Formula & Symmetry & Case & Theory & Remark & Result \\
\hline
amorphous Ta2O5 with 4.7 OH per nm² & - & tetrakis(dimethylamido)hafnium adsorbed on a full inhibitor layer of (dimethylamino)trimethylsilane (bound by SiMe3(NMe2) + H* → SiC3H9* + C2H7N; 3.9 per nm²), less one molecule per cell,, 1.27 nm² cell & transition-state theory on ωB97M-V//r2SCAN+rVV10 & not checked against measurements; one patch of a glass that a learned potential made; the slab has a lower form; with estimated vibrations & log10 of the rate constant of molecular desorption in s⁻¹ (150 °C) 12.5 \\
Zn-site-doped ZnO (P63mc, [Ca]/([Ca]+[Zn]) = 2.78%, N_Ca = 1.2×10²¹ cm⁻³) & - & non-SOC calculation, ordered array of neutral impurities, host at its undoped r2SCAN lattice constants & r2SCAN & not checked against measurements & shift of the valence band edge on doping (aligned at the host's cores) -0.006 eV; spectral weight kept by the valence band edge 96 %; share of the valence band edge on Ca 0.2 %; shift of the conduction band edge on doping (aligned at the host's cores) 0.081 eV; spectral weight kept by the conduction band edge 96 %; share of the conduction band edge on Ca 0.6 % \\
wurtzite AlN with Mg on 25% of the cation sites and Ta on 12.5% of the cation sites & - & (0001) film at +1% biaxial strain, one quasi-random Al30Mg12Ta6N48 cell, single domain & r2SCAN+rVV10 & - & clamped-ion piezoelectric constant e33 -0.40 C/m²; internal-strain part of the piezoelectric constant e33 2.79 C/m²; clamped-ion elastic constant C33 386 GPa \\
InGaZnO4 & P2/m & Sn-Zn pair (Sn_Ga–Zn_Ga), cation-ordered structure, lowest-energy configuration for each charge state & HSEsol & not checked against measurements & relaxation volume (charge +1, Fermi level at the valence band top) 12.1 Å³; relaxation volume (charge +1, Fermi level at the conduction band bottom) 15.8 Å³ \\
reaction Al(C2H5)2(EtCp)* → Al(C2H5)2* + (EtCp)* on Al/Ni-terminated NiAl(110) & - & - & harmonic transition-state theory on r2SCAN+rVV10//rev-vdW-DF2 & the same calculation in rev-vdW-DF2 missed its lab check on barriers; only an estimate, as no saddle converged & log10 of the backward rate constant in s⁻¹ (300 °C, per site at unit coverages) 5.6; log10 of the reaction probability per collision from the gas (300 °C) 0.0 \\
(111)-oriented copper with a clean surface & - & etch step CH3Cl(g) → CH3 (on 3 Cu) + Cl (on 3 Cu) (CH3Cl breaking its C-Cl bond), surface unit cell of 0.88 nm² & r2SCAN+rVV10 & not checked against measurements & adsorption energy before reaction (negative if bound) -0.44 eV; reaction energy (from the separated reactants to the product) -1.64 eV \\
(100) LiF & - & reaction Li(NMe3)* + F* → Li vacancy + LiF(NMe3)(g) at a top Li atom (originally bonded to 5 F), surface unit cell of 1.18 nm² & r2SCAN+rVV10 & not checked against measurements & desorption energy of the etch product 3.87 eV \\
the aqueous cleavage of the Ge-O bond of Ge(OH)3-OGe(OH)3 (a cluster model of GeO2) by H2PO4⁻ & - & 3 further explicit waters, etchant at 1 mol/L, associative path & r2SCAN-D4/SMD//B3LYP-D4 & this method missed its lab check & Gibbs energy of the reactant complex relative to the separated reactants (25 °C) -26.7 kJ/mol; Gibbs energy of the first transition state relative to the separated reactants (Ge-O forms, 25 °C) -3.7 kJ/mol; Gibbs energy of the first intermediate relative to the separated reactants (adduct, 25 °C) -20.6 kJ/mol; Gibbs energy of the second transition state relative to the separated reactants (H transfer, 25 °C) 6.3 kJ/mol; Gibbs energy of the second intermediate relative to the separated reactants (adduct, 25 °C) 7.5 kJ/mol; Gibbs energy of the product complex relative to the separated reactants (25 °C) -14.1 kJ/mol \\
amorphous phase of In-Ga-Zn-O with 2:1:2 cation stoichiometry & - & O atom (of a hydroxyl; neighbours In at 2.12 Å (which has 6 O), Zn at 2.15 Å (5 O), In at 2.34 Å (6 O); H at 1.005 Å; 1.0 Å from the defect) at interstitial H (charge +1; as a hydroxyl; nearest metals In at 2.5 Å, In at 2.7 Å, In at 2.8 Å, Zn at 2.8 Å and In at 2.9 Å) & r2SCAN & such values missed their lab check; a learned potential made the glass; includes a lasting rearrangement of the glass & quadrupole coupling C_Q of ¹⁷O -3.94 MHz; field-gradient asymmetry η 0.87 \\
unsupported 5-cation-layer HfO2 (111) slab cleaved from the monoclinic P21/c phase & - & surface cell: 2 × 1, adsorbates: none & r2SCAN+rVV10 & not checked against measurements & mean bond length of O bound to 2 cations (at the surface) 1.99 Å; mean Bader charge of O bound to 2 cations (at the surface) -1.26 e; mean bond length of O bound to 3 cations (at the surface) 2.14 Å; mean Bader charge of O bound to 3 cations (at the surface) -1.33 e; mean bond length of O bound to 4 cations (at the surface) 2.20 Å; mean Bader charge of O bound to 4 cations (at the surface) -1.34 e \\
CoSi2 & Fm-3m & C1 fluorite lattice, compression ∥ [100], all other σ_ij = 0 & r2SCAN & past the first instability in r2SCAN & lowest phonon frequency (over a small supercell's wavevectors without the translations, negative if imaginary, at 14% compressive strain) 1.09 THz; lowest phonon frequency (over a small supercell's wavevectors without the translations, negative if imaginary, at 16% compressive strain) -1.45 THz; lowest phonon frequency (over a small supercell's wavevectors without the translations, negative if imaginary, at 18% compressive strain) -3.87 THz; lowest phonon frequency (over a small supercell's wavevectors without the translations, negative if imaginary, at 20% compressive strain) -5.68 THz; lowest phonon frequency (over a small supercell's wavevectors without the translations, negative if imaginary, at 30% compressive strain) -14.31 THz \\
NiAs-type IrSn & P63/mmc & (10-11) top surface, current in that plane and perpendicular to [-12-10], single crystal with fully diffuse surfaces & r2SCAN + a Boltzmann size-effect model & not checked against measurements; its bulk resistivity comes from a calculation that missed its lab check & thin-film resistivity at 295 K (5 nm thick) 28.1 μΩ cm; thin-film resistivity at 295 K (10 nm thick) 20.9 μΩ cm; thin-film resistivity at 295 K (20 nm thick) 17.1 μΩ cm \\
gas-phase dissociative ionization e⁻ + Ni(dmap)2 → Ni(dmap) + dmap⁺ (rearranged) + 2 e⁻ & - & dmap: 1-dimethylamino-2-propoxo & B2GP-PLYP-D3(BJ)//ωB97X-D3(BJ) & not checked against measurements; spin-contaminated; an electronic state is unsure & thermochemical threshold energy at 0 K 10.02 eV \\
Cd & P63/mmc & shear displacement of 1/3[-12-10] across the (10-10) slip plane & PBEsol on r2SCAN geometries & not checked against measurements & unstable stacking fault energy (relaxed only along the normal) 387 mJ/m² \\
the reaction CH2C(O)CCO* → CHC(O)CCO* + H* on Ir(211) & - & - & r2SCAN+rVV10//rev-vdW-DF2 & the same calculation in rev-vdW-DF2 missed its lab check & activation barrier from the adsorbed reactant 0.67 eV \\
amorphous phase of In-Ga-Zn-O with 2:2:1 cation stoichiometry & - & nearest metal to an H on metal at interstitial H (charge -1) & r2SCAN & such values missed their lab check; a learned potential made the glass; some sites include a lasting rearrangement of the glass; most sites probably have a lower form & size of the quadrupole coupling C_Q of ⁶⁷Zn (mean over 7 sites where that is Zn) 21.9 MHz; size of the quadrupole coupling C_Q of ⁶⁷Zn (lowest of 7 sites where that is Zn) 10.7 MHz; size of the quadrupole coupling C_Q of ⁶⁷Zn (highest of 7 sites where that is Zn) 53.8 MHz; scatter (1σ) of the size of the quadrupole coupling C_Q of ⁶⁷Zn (over 7 sites where that is Zn) 15.1 MHz; size of the quadrupole coupling C_Q of ⁷¹Ga (mean over 10 sites where that is Ga) 18.3 MHz; size of the quadrupole coupling C_Q of ⁷¹Ga (lowest of 10 sites where that is Ga) 10.8 MHz \\
pre-reaction complex for the gas-phase abstraction reaction Ta(CH3)3Cl2 + H → Ta(CH3)3Cl + HCl & - & spin-1/2 state & r2SCAN-D4//ωB97X-D3(BJ) & not checked against measurements; strong spin-orbit coupling is left out & enthalpy at 298 K relative to the separated reactants -14.2 kJ/mol \\
Al(CH3CH(CH2)CH3)3Cl adsorbed on the Al-terminated Al3Ta(110) surface & - & - & rev-vdW-DF2 & - & shortest bond from adsorbate Cl to surface Al 2.37 Å; longest Al-C bond length within the adsorbate 2.04 Å; longest C-C bond length within the adsorbate 1.54 Å; Al-Cl bond length within the adsorbate 2.40 Å \\
bare TiN(100) & - & WF6 adsorbed on a full inhibitor layer of acetylacetone (enol) (bound by Hacac → C5H7O2* + ½ H2; 3.4 per nm²), less one molecule per cell,, 1.78 nm² cell & transition-state theory on optB88-vdW//r2SCAN+rVV10 & not checked against measurements; it binds more strongly between the inhibitors; its electronic state is in doubt; the adsorbed precursor is ionized, so this holds only at about one per cell; with estimated vibrations & Arrhenius activation energy of molecular desorption (400 °C) 1.08 eV; log10 of the rate constant of molecular desorption in s⁻¹ (250 °C) 5.0; log10 of the rate constant of molecular desorption in s⁻¹ (400 °C) 7.4; log10 of the rate constant of molecular desorption in s⁻¹ (550 °C) 8.8 \\
Σ11 (110)/(-7 -7 12)[1-10] asymmetric tilt grain boundary in bcc W & - & - & RPBE & not checked against measurements & work of separation 3.96 J/m² \\
amorphous SiO2 with 4.1 Si-CH3 per nm² & - & C atom (in CH2O2; bonded to H and 2 O, and to C of the surface) of reacted HCOOH (turned into C2H5O2 (with CH3 from the slab, on Si)), coverage 0.69 per nm² & PBEsol ΔSCF on r2SCAN+rVV10 geometries & its lab check passed, but had no case like this; one small patch, and a learned potential made the glass; other products may be lower & core-level C 1s binding energy (from the vacuum level of the adsorbate-free surface, calibrated to one measured line) 293.16 eV \\
amorphous Ga-Zn oxide (Ga:Zn = 2:1) & - & Ga atom (bonded to 4 O; 2.42 Å from the defect) at an O vacancy (charge 0; the missing O was bonded to 3 Ga; nearest metals Ga at 1.6 Å, Ga at 1.7 Å, Ga at 2.4 Å, Ga at 2.8 Å and Zn at 3.1 Å) & LAK on r2SCAN geometries & such values missed their lab check; a learned potential made the glass; includes a lasting rearrangement of the glass & quadrupole coupling C_Q of ⁷¹Ga -17.4 MHz \\
clean Ru(0001) single-crystal surface & - & ordered monolayer of the carboxylic acid C12H24O2 (R-COOH → RCOO* + ½ H2, R = undecyl), packing density 4.54 molecules/nm², 2 per supercell & BEEF-vdW on rev-vdW-DF2 geometries & not checked against measurements & reaction energy per molecule (from the uncoated surface and the gas, negative if favourable) -1.64 eV; work function of the uncoated surface 5.23 eV \\
ZrAl & Cmcm & Zr lattice sites left vacant at random, concentration 12% on the zirconium sublattice, 6.2 per 100 sites overall & PBEsol & many defects may have changed form on relaxing & density 4.74 g/cm³; volume change from the perfect crystal with as many sites (uncertain by 0.5 points or more) -2.6 % \\